DFT results

r²SCAN+D3(BJ)+SOC run on K2BaSnI6 (R3, rhombohedral), uniaxial strain ε = -1.6% along [11-20] finished: calculated minimum direct energy gap = 2.994 eV